Computed values

harmonic transition-state theory on optB88-vdW//rev-vdW-DF2 gives the reaction AlCpI2* → AlCpI* + I* on Al/Cu-terminated η2-CuAl(001) (axes b < c < a) (remark: the same calculation in rev-vdW-DF2 missed its lab check on barriers; an adsorbate has partly split; the barrier may be too low, as DFT didn't follow the whole path) a log10 of the backward rate constant in site⁻¹ s⁻¹ at 300 °C and unit coverages of 12.4. rev-vdW-DF2//r2SCAN+rVV10 predicts that the reaction As4(g) → As4* (adsorption of a growth species) on unpassivated Si(111)-2×2 surface with silicon adatoms (1.54 nm² simulation cell) (remark: not checked against measurements; includes a rearrangement of the surface) has an adsorption energy Ead (more negative means stronger binding) of -1.35 eV. hybrid DFT (HSE06) predicts that an Ir interstitial in alpha-Al2O3 (charge 0, spin 1/2, about C1 symmetry, nucleus: O with 4 Al at 1.90 to 2.00 Å and 1 Ir at 2.48 Å, 2.48 Å from the atom with the most spin) (remark: this charge is never the stable one) has a ¹⁷O A_iso of -50.5 MHz, a uniaxial hyperfine constant b of the oxygen-17 nucleus (A∥ = a + 2b) of -8.37 MHz, a Voronoi atomic spin population ρ of 0.058 electrons, a l = 0 projected spin population in the atom's PAW sphere of 0.006 electrons and a site-projected net spin of p character (PAW sphere) of 0.038 electrons. hybrid DFT (HSE06) predicts that a Pt substitutional on Ti in tetragonal SrTiO3 (charge -1, spin 1/2, about C1 symmetry, nucleus: O with 1 Ti at 1.81 Å, 1 Pt at 2.17 Å and 3 Sr at 2.53 to 2.91 Å, 2.17 Å from the atom with the most spin) (remark: some of the distortion may be the host's own) has a principal component of A(¹⁷O) with the smallest absolute value of -117 MHz, an intermediate-magnitude principal value of the ¹⁷O hyperfine tensor of -117 MHz, a principal component of A(¹⁷O) with the largest absolute value of -166 MHz and a core spin-polarisation contribution to A_iso(¹⁷O) of 12.6 MHz. transition-state theory on r2SCAN+rVV10 gives one HF molecule in amorphous SiOₓ with x = 1.75 (modelled as Si40O70) (at one cell's bottleneck, centred 2.72 Å from the nearest atom of the undisturbed glass, closest contact H to O 2.05 Å) (remark: not checked against measurements; the glass is a bond-switching model; uncertain by an order of magnitude or more; a real film may be far more permeable) a log₁₀[P/(mol m⁻¹ s⁻¹ Pa⁻¹)] (that cell, dilute gas, 200 °C) of -11.4, a log₁₀[P/(mol m⁻¹ s⁻¹ Pa⁻¹)] (that cell, dilute gas, 400 °C) of -11.9 and a log₁₀[P/(mol m⁻¹ s⁻¹ Pa⁻¹)] (that cell, dilute gas, 900 °C) of -12.4. ωB97M-V//ωB97X-D3(BJ) gives the vapor-phase oxidative addition Rh(Me-amd)(CO)2 + CH3CH2I ⟶ Rh(Me-amd)(C2H5)I(CO)2 (Me-amd: N,N'-dimethylacetamidinate) a ratio of the Eckart tunneling-corrected to the uncorrected rate constant for the highest TS at 100 °C of 1.2, a ratio of the Eckart tunneling-corrected to the uncorrected rate constant for the highest TS at 200 °C of 1.1, a ratio of the Eckart tunneling-corrected to the uncorrected rate constant for the highest TS at 300 °C of 1.1 and a ratio of the Eckart tunneling-corrected to the uncorrected rate constant for the highest TS at 400 °C of 1. HSE06 on r2SCAN geometries predicts that an O atom (bonded to 3 In and 1 Ga; 2.69 Å from the defect) at an O vacancy (charge 0; the missing O was bonded to 3 In and 1 Ga; nearest metals Ga at 1.8 Å, In at 2.0 Å, In at 2.0 Å, In at 2.8 Å and In at 3.6 Å) in a-InGaO (In:Ga = 1:2) (remark: such values missed their lab check; a learned potential made the glass) has a C_Q(¹⁷O) of 2.81 MHz. PBEsol on HSE06 geometries gives Mg on B's site next to a vacancy of B in BN [F-43m] (charge -1, spin 1/2, about C1 symmetry, nucleus: N with 3 B at 1.48 to 1.51 Å, 2.8 Å from the atom with the most spin) (remark: the ground state is unsure) an a_iso(¹⁴N) of 23.5 MHz, a ¹⁴N anisotropic hyperfine constant b (A∥ = a + 2b) of 13.3 MHz, a quadrupolar coupling constant CQ for nitrogen-14 of -0.90 MHz and a Voronoi atomic spin population ρ of 0.253 electrons.